Computed values

Q: What does transition-state theory on optB88-vdW//r2SCAN+rVV10 give for the reaction [C5H7O2]* + WF6 → F* + [C5H7O2]WF5 at a full inhibitor layer of acetylacetone (enol) (bound by Hacac + NH2* → C5H7O2* + NH3; 3.4 per nm²), less one molecule per cell, on a-Si₃N₄ with 4.3 NH₂/nm² and 4.3 NH/nm² (1.16 nm² cell, gas at 10 Pa) (remark: not checked against measurements; from a constrained structure, not a true saddle; its edge-sharing tetrahedra may be unusually reactive; one patch of a glass that a learned potential made; the slab has a lower form; with estimated vibrations)?
A: The log10 of the forward rate constant from the adsorbed state (s⁻¹) at 400 °C is -6.6.

Q: What does DD-PBE0 on HSE06 geometries give for Au at an interstitial site in low quartz (SiO₂) (charge +2, spin 1/2, about C2 symmetry, nucleus: O with 2 Si at 1.57 to 1.64 Å, 4.17 Å from the atom with the most spin, mean of 2 alike)?
A: The isotropic hyperfine interaction with the oxygen-17 nucleus is -0.37 MHz, the A_dip(¹⁷O) (A∥ = A_iso + 2A_dip) is -0.74 MHz, the nuclear quadrupole coupling constant of ¹⁷O is -5.43 MHz and the Voronoi spin population of the atom is 0.004 electrons.

Task: estimate the RPBE result for the N interstitial at the (101) twin boundary of C54-type TiSi₂ (one solute atom per 0.80 nm², with a the shortest axis and c the longest) (remark: not checked against measurements).
Answer: most negative segregation energy from an interstitial site in bulk TiSi₂ (negative if segregation is favoured) -0.38 eV

Task: estimate the rev-vdW-DF2//r2SCAN+rVV10 result for the reaction H* + H* → H2(g) (recombinative desorption) at neighbouring atoms of two dimers in one row (Ge-H and Ge-H) on H-passivated Ge(001) (2×1) in which the first atom's dimer partner is one P atom (no H on P, 2.56 nm² cell) (remark: not checked against measurements).
Answer: net reaction energy to the desorbed, separated products 1.04 eV, reaction energy with products still adsorbed 0.99 eV and E_des (product) 0.06 eV